Calculations on CaZn(SO4)2 (No. 118) with DFT-HSE06 yield a calculated minimum vertical gap between the valence and conduction bands of 6.58 eV, a ρ of 2.89 g/cm³ and a decomposition energy ΔEd (compound minus competing phases) of 9 meV per atom.

With DFT-r2SCAN, we obtain for Mg2Zr5O12 (No. 2) a magnetic moment of 0.00 μ_B/atom.

With DFT-PBEsol, we obtain for Ho5Pt3 (No. 130) a formation energy from the elements of -1.03 eV/atom.

Calculations on Li3MgBeAl7Sb4Te8 (No. 1) with derived from HSE06, and from the study of doping limits (r2SCAN+rVV10, against HSE06's band edges) yield a Fermi energy range ΔEF between the two doping limits of 0.50 eV.

Calculations on YSc2AlO6 (No. 36) with DFT-HSE06 yield a calculated minimum vertical gap between the valence and conduction bands of 6.22 eV and a calculated SOC-corrected band gap of 6.07 eV.

Calculations on Ni2RhSi6 (Immm) with DFT-PBEsol yield a bulk modulus K of 170 GPa.

With DFT-r2SCAN, we obtain for CaZn2AsN (Cmcm) an average volume per atom of 16.5 Å³/atom.

Calculations on Ti2FeAl3 (No. 166) with DFT-r2SCAN yield a formation energy from the elements of -0.37 eV/atom.

With DFT-r2SCAN, we obtain for Nb8PdSi2Sb4 (I-42m) a calculated Eg of 0.00 eV.

With DFT-r2SCAN, we obtain for Si5P3H (No. 160) a calculated Eg of 1.07 eV.

With r2SCAN+rVV10, we obtain for NaY2TiO5Cl (P4/nmm) a G of 53 GPa and a Young's modulus (Y) of 135 GPa.

Calculations on HfZr2N4(100) (No. 122) with DFT-r2SCAN (remark: may be polar) yield a surface formation energy of 2.02 J/m².

With DFT-r2SCAN, we obtain for Ta4Fe3 (P6/mmm) a maximum on-site magnetic moment of 2.09 μB, a μ0M of 0.54 T, an absolute value of the spin polarization at EF of 23 % and an energy gain of the FM state over the most stable alternative spin configuration of 11 meV per magnetic atom.

Calculations on Y2ThNi2(20-3) (No. 12) with DFT-r2SCAN yield a vacuum work function of 2.88 eV.

With the RPA on the rivals' mixture (on r2SCAN's orbitals), we obtain for Sc2HgB3 (P-3m1) an E_RPA(compound) − E_RPA(competing phases) of 32 meV per atom.

With DFT-r2SCAN, we obtain for MnScHf2N4 (P4/mmm) a bulk modulus K of 237 GPa.